Calculated properties

r²SCAN+rVV10 gives the 119Sn Mössbauer spectrum of Rb2HgSnTe4 (space group #121) a Sn isomer shift relative to CaSnO3 or SnO2 of 1.84 mm/s, a quadrupole splitting ΔE_Q of Sn of 0.12 mm/s, an electric field gradient V_zz at Sn of -1.48 ×10²¹ V/m² and a quadrupole asymmetry parameter for tin of 0.00.

DFT (r2SCAN) predicts that MgTiRhPd (space group F-43m) has a volume-normalized absorption cross section of a small nanosphere in water (400–700 nm) of 14 μm²/μm³ and a volume-normalized absorption cross section of a small nanosphere in water (700–1350 nm) of 6.8 μm²/μm³.

DFT (r2SCAN) gives the 193Ir Mössbauer spectrum of K4RhIr3Se8 (space group #166) an Ir isomer shift relative to Ir metal of -0.97 mm/s.

r²SCAN+rVV10 gives La6PtP2S3 (space group #12) a calculated band gap with SOC of 0.00 eV.

DFT (r2SCAN) gives ZrNi5Al4 (space group P4/mmm) a reflectance at a wavelength of 450 nm of 44 %, a reflectance at a wavelength of 550 nm of 40 %, a reflectance at a wavelength of 633 nm of 45 % and a reflectance at a wavelength of 650 nm of 46 %.

DFT (r2SCAN) gives Ta2MoCo9 (space group P4/mmm) an unscreened intraband plasma energy of 3.51 eV, a minimum unscreened plasma energy over polarizations of 3.19 eV, a lowest plasmon excitation energy of 10.53 eV, a solar-weighted absorptance of an optically thick sample of 37 %, a daylight transmittance of a 10 nm film of 8 % and a hyperbolic spectral bandwidth Δ(ħω) of 0.00 eV.

r²SCAN+rVV10 predicts that Cs2Y2UTe6 (space group #12) has a separation of the two highest valence bands in the VBM spin channel of 0.00 eV.

DFT (r2SCAN) predicts that ordered Zr0.5Ti0.5O2 (space group #65) has an energy above the convex hull of 79 meV/atom, a cohesive energy (E_coh) of 7.08 eV atom⁻¹ and a mass density of 4.84 g/cm3. Measurements on Zr0.5Ti0.5O2 (orthorhombic, Pbcn) find a density of 5.15 g/cm³ (theoretical density from unit cell).

r²SCAN+U gives LaMn3Cr4O12 (space group Im-3) a number of electrons in occupied 5d states per La atom of 1.1, an occupied La 5d band center relative to the valence band maximum of -3.90 eV, a number of electrons in occupied 4f states per La atom of 0.2, an occupied La 4f band center relative to the valence band maximum of -2.68 eV, a number of electrons in occupied 3d states per Mn atom of 4.9 and an occupied Mn 3d band center relative to the valence band maximum of -3.98 eV.

DFT (r2SCAN) gives ErCoC2 (space group Amm2) a worst-axis resistivity scaling figure of merit ρ_0 × λ of 31.8 ×10⁻¹⁶ Ω m².

DFT (r2SCAN) predicts that MnN (space group #194) has a Fermi-level density of states of 0.38 per eV per atom.

DFT (r2SCAN) predicts that Fe2NiAl4 (space group #139) has an electric field gradient V_zz at Al of 2.97 ×10²¹ V/m², a quadrupole asymmetry parameter for aluminum of 0.52, an Al quadrupolar coupling magnitude of 10.5 MHz and a highest-frequency Al NQR line of 3.01 MHz.

DFT (r2SCAN) predicts that Zn3GeTe2F6 (space group C2) has an E(VB) − E(VB−1) of 0.14 eV.

DFT (r2SCAN) gives Th2Pd (space group #140) an Im ε_inter at ħω = 0.5 eV of 135, an Im ε_inter at ħω = 0.75 eV of 84, an Im ε_inter at ħω = 1 eV of 60, an Im ε_inter at ħω = 1.25 eV of 56, an Im ε_inter at ħω = 1.5 eV of 45 and an Im ε_inter at ħω = 2 eV of 28.

r²SCAN+rVV10 gives KTl2SbBr6 (space group #146) a m_e* in the ab plane of 1.7 mₑ and an electron effective mass m_e* along the c direction of 1.8 mₑ.

DFT (r2SCAN) predicts that Cs3Ca(AsO4)2 (space group #12) has a shortest As–O distance of 1.69 Å, a shortest Ca–O distance of 2.36 Å and a shortest Cs–O distance of 2.95 Å.